crystal, functional, remark, d_min(adatom–Rh) at the lowest-energy adsorption site [Å], "vertical adatom height in the most favourable adsorption site, referenced to the clean surface's outermost atom [Å]", Bader charge at the lowest-energy site [e], Hirshfeld spin moment (absolute value) of the adsorbed atom at its global-minimum adsorption site [μB]
a single Y adatom on Rh(100), r2SCAN+rVV10, the program warned about an electronic state, 2.70, 1.94, 1.53, 0.00